a-InGaZnO<sub>4</sub> (low density, 5.53 g/cc), O atom (bonded to 1 In, 1 Ga and 1 Zn; 1.62 Å from the defect) at interstitial H (charge -1; as a hydroxyl; nearest metals Ga at 2.3 Å, Zn at 2.6 Å, In at 2.8 Å, In at 2.8 Å and Zn at 2.9 Å) by LAK on r2SCAN geometries (remark: such values missed their lab check; a learned potential made the glass; it may ionize in a larger cell; metals trap two of the electrons, and in HSE06 such forms are almost never as stable as charge +1; includes a lasting rearrangement of the glass) => oxygen-17 quadrupolar coupling C_Q -2.11 MHz